Simulation summary

[r2SCAN] initially adsorbate-free Cu(111) slab with O added at an areal density of 9.1 nm⁻², recoil ejection of CuO from the surface, outward-normal kick to the whole CuO group incl. shared ligands, 6 Cu-Cu, 1 Cu-O and 2 O-Cu bonds to the surface, Cu 0.75 Å below the highest atom, 0.66 nm² cell, 0 K: mean length of its Cu-Cu bonds to the surface before the kick = 2.73 Å, d(Cu–O) for the bond to the surface before the kick = 1.83 Å, mean d_O-Cu to the surface prior to the kick = 1.83 Å, d(Cu-O) within the group, prior to the kick = 1.81 Å, total QTAIM charge of the group prior to recoil = -0.42 e, net Bader charge of the kicked copper atom prior to recoil = 0.62 e